{"compound": "wurtzite ZnO", "space_group": "P63mc", "system": "Zr on Zn's site, charge +2, no free-carrier scattering, 1e20 defects/cm³", "method": "HSE06 (partly with r²SCAN force constants) + T-matrix and Boltzmann transport", "remark": "the same calculation in r2SCAN missed its lab check on dopants that give free carriers; the change in the bonds probably reaches beyond the atoms calculated", "mean phonon-defect scattering rate from the mass change alone (1.5 THz) [ns⁻¹]": 0.16, "mean phonon-defect scattering rate from the mass change alone (2 THz) [ns⁻¹]": 0.65, "mean phonon-defect scattering rate from the mass change alone (3 THz) [ns⁻¹]": 9.3, "mean phonon-defect scattering rate from the mass change alone (4 THz) [ns⁻¹]": 8.4}
{"compound": "3C-SiC", "system": "Mn atom occupying a C lattice site, charge state +1, 2 unpaired electrons, off-site Mn resembling a vacancy-interstitial pair, free-carrier scattering neglected, defect concentration 1 × 10²⁰ cm⁻³", "method": "HSE06 (partly with r²SCAN force constants) + T-matrix and Boltzmann transport", "remark": "the same calculation in r2SCAN missed its lab check on dopants that give free carriers; leaves out scattering by the defect's spin or reorientation; from a small supercell, whose images affect the defect strongly", "mean phonon-defect scattering rate from the mass change alone (2 THz) [ns⁻¹]": 0.17, "mean phonon-defect scattering rate from the mass change alone (3 THz) [ns⁻¹]": 1.0, "mean phonon-defect scattering rate from the mass change alone (4 THz) [ns⁻¹]": 4.4, "mean phonon-defect scattering rate from the mass change alone (6 THz) [ns⁻¹]": 56, "mean phonon-defect scattering rate from the mass change alone (8 THz) [ns⁻¹]": 120, "mean phonon-defect scattering rate from the mass change alone (12 THz) [ns⁻¹]": 44}
{"compound": "magnesia (MgO)", "system": "point defect B_O, q = +3, B relaxed into a vacancy–B_i-like complex, phonon–electron scattering omitted, n_def = 1 × 10^20 cm^-3", "method": "r²SCAN + T-matrix and Boltzmann transport", "remark": "this method missed its lab check on dopants that give free carriers", "mean phonon-defect scattering rate from the mass change alone (2 THz) [ns⁻¹]": 0.0037, "mean phonon-defect scattering rate from the mass change alone (3 THz) [ns⁻¹]": 0.017, "mean phonon-defect scattering rate from the mass change alone (4 THz) [ns⁻¹]": 0.051, "mean phonon-defect scattering rate from the mass change alone (6 THz) [ns⁻¹]": 0.20, "mean phonon-defect scattering rate from the mass change alone (8 THz) [ns⁻¹]": 0.28, "mean phonon-defect scattering rate from the mass change alone (12 THz) [ns⁻¹]": 10}
{"compound": "β-silicon nitride", "space_group": "P63/m", "system": "point defect Cr_Si, neutral charge state, spin moment 2 μB, defect density 1×10²⁰ cm⁻³", "method": "PBEsol (partly with r²SCAN force constants) + T-matrix and Boltzmann transport", "remark": "the same calculation in r2SCAN missed its lab check; leaves out scattering by the defect's spin or reorientation; this method makes the pure crystal's conductivity far too high", "mean phonon-defect scattering rate from the mass change alone (2 THz) [ns⁻¹]": 0.12, "mean phonon-defect scattering rate from the mass change alone (3 THz) [ns⁻¹]": 0.84, "mean phonon-defect scattering rate from the mass change alone (4 THz) [ns⁻¹]": 2.3, "mean phonon-defect scattering rate from the mass change alone (6 THz) [ns⁻¹]": 23, "mean phonon-defect scattering rate from the mass change alone (8 THz) [ns⁻¹]": 31, "mean phonon-defect scattering rate from the mass change alone (12 THz) [ns⁻¹]": 29}